Ru3AgCu4 (space group Cm), on the lattice of Co3AgCu4
functional: DFT-PBEsol
calculated electronic band gap: 0.0 eV

Co2MgSi (space group Fm-3m)
functional: DFT-PBEsol
calculated electronic band gap: 0.0 eV

Y4IrTe3 (space group I4/mmm)
functional: DFT (r2SCAN)
calculated electronic band gap: 0.0 eV

Ca2Al2S5 (space group P-3m1), on the lattice of Ca2Al2Se5
functional: HSE06+D3
calculated electronic band gap: 2.3 eV

CsCl-type InLa (space group Pm-3m), on the lattice of MgLa
functional: DFT-PBEsol
calculated electronic band gap: 0.0 eV

MgHfPtZn (space group P4_2/mmc), +3.6% biaxial strain in the (001) plane
functional: HSEsol+SOC
calculated electronic band gap: 0.0 eV

Y2CuAgSe4 (space group Pm)
functional: hybrid DFT (HSE06)
calculated electronic band gap: 2.2 eV

VSn2Se6 (space group C2/m), +3% uniaxial strain along [010]
functional: PBEsol+DMFT
calculated electronic band gap: 0.0 eV

ordered ZrPtSn0.25Ge0.25Si0.5 (space group Pm), -2.4% uniaxial strain along [001]
functional: GW (G₀W₀@r2SCAN)
calculated electronic band gap: 1.4 eV

IrAl2BiO8 (space group Cmmm), on the lattice of IrIn2BiO8
functional: hybrid DFT (HSE06)
calculated electronic band gap: 1.1 eV

C4N5S3 (space group P-1), at 4.5 GPa
functional: optB86b-vdW
calculated electronic band gap: 0.0 eV

MgCoIrSn (space group F-43m)
functional: vdW-DF-cx
calculated electronic band gap: 0.0 eV